{"compound": "fourth transition state in the aqueous cleavage of the Ti-O bond of TiF3-OSi(OH)3 (a cluster model of a silicate of Ti) by H2O2 (keeping its O-O bond)", "system": "3 further explicit waters, etchant at 1 mol/L, a path on which the metal first binds the new group; at this point: H transfer", "method": "ωB97M-V/SMD//B3LYP-D4", "Ti-O Wiberg bond order (bond to the leaving group)": 0.29, "intrinsic atomic orbital charge on the central Ti [e]": 1.61, "intrinsic atomic orbital charge on the leaving O [e]": -0.88}